| Formula | Space group | Case | Theory | Volume [Å³ per atom] |
|---|---|---|---|---|
| GaSb | I-4m2 | at 1.5 GPa | MACE-MPA-0 (machine-learned potential) | 23.2 |
| WSTe | P3m1 | - | rVV10 | 22.4 |